{"compound": "PrNi₂Si₃", "space_group": "P6/mmm, No. 191", "method": "PET-OMat-S (machine-learned potential)", "B_0 [GPa]": 124}
{"compound": "Ga₃SbAs₂", "space_group": "P3m1, No. 156", "method": "LDA", "B_0 [GPa]": 66}
{"compound": "GaAlSb2", "space_group": "R3m", "method": "r2SCAN", "B_0 [GPa]": 55}
{"compound": "B2 YAu", "space_group": "Pm-3m", "method": "PBEsol", "B_0 [GPa]": 96}
{"compound": "Fe6CoPd5", "space_group": "P4/mmm", "method": "EAM (force field)", "B_0 [GPa]": 168}
{"compound": "2H-CuInO2", "space_group": "P63/mmc", "method": "LDA", "B_0 [GPa]": 147}
{"compound": "ordered HgS₀.₇₅Se₀.₂₅", "space_group": "P3m1, No. 156", "method": "r2SCAN", "B_0 [GPa]": 56}
{"compound": "Hf₂TaNi₂Si₃", "space_group": "Cm, No. 8", "method": "SevenNet-0 (machine-learned potential)", "B_0 [GPa]": 189}
{"compound": "NaLiBi₂Hf₄O₁₂", "space_group": "Pm, No. 6", "method": "MACE-MPA-0 (machine-learned potential)", "B_0 [GPa]": 138}
{"compound": "Sc₂BAlN₄", "space_group": "P4/mmm, No. 123", "method": "PET-OMAD-S (machine-learned potential)", "B_0 [GPa]": 193}
{"compound": "ordered AgCl₀.₅Br₀.₅", "space_group": "R-3m, No. 166", "method": "LDA", "B_0 [GPa]": 66}
{"compound": "zinc-blende CuCl", "space_group": "F-43m", "method": "PBEsol", "remark": "doubtful", "B_0 [GPa]": 67, "observed": "bulk modulus 40 GPa (zincblende)"}
{"compound": "Ta₂NbC₃", "space_group": "P-3m1, No. 164", "method": "MACE-MPA-0 (machine-learned potential)", "B_0 [GPa]": 367}
{"compound": "WSiC2", "space_group": "P63mc", "method": "MACE-MPA-0 (machine-learned potential)", "B_0 [GPa]": 191}
{"compound": "TaNb₂P₃", "space_group": "I4/mmm, No. 139", "method": "PET-OMAD-S (machine-learned potential)", "B_0 [GPa]": 173}
{"compound": "Zn₅HgTe₆", "space_group": "P3m1, No. 156", "method": "Stillinger-Weber (force field)", "B_0 [GPa]": 50}
{"compound": "ordered Hf₀.₅Ti₀.₅N", "space_group": "P4/mmm, No. 123", "system": "lattice fixed to that of HfZrN₂", "method": "PBEsol", "B_0 [GPa]": 183}
{"compound": "Mg₂WB₆", "space_group": "P6/mmm, No. 191", "method": "PET-OMat-S (machine-learned potential)", "B_0 [GPa]": 193}
{"compound": "L12 Mg3In", "space_group": "Pm-3m", "method": "PET-OMat-S (machine-learned potential)", "B_0 [GPa]": 36}
{"compound": "bcc Mo", "method": "r2SCAN", "B_0 [GPa]": 273, "observed": "bulk modulus 272.5 GPa (298 K, isothermal)"}
{"compound": "ordered Ta₀.₅Nb₀.₅N", "space_group": "P3m1, No. 156", "method": "MACE-MPA-0 (machine-learned potential)", "B_0 [GPa]": 227}
{"compound": "NiIn₂", "space_group": "Fm-3m, No. 225", "method": "PET-OMat-S (machine-learned potential)", "B_0 [GPa]": 74}
{"compound": "SiC", "space_group": "Imm2, No. 44", "method": "MACE-MPA-0 (machine-learned potential)", "B_0 [GPa]": 173, "observed": "SiC (3C, F-43m): bulk modulus 227 GPa (Raman)"}
{"compound": "ordered Sc₀.₅In₀.₅N", "space_group": "P4/mmm, No. 123", "method": "PBE", "B_0 [GPa]": 172}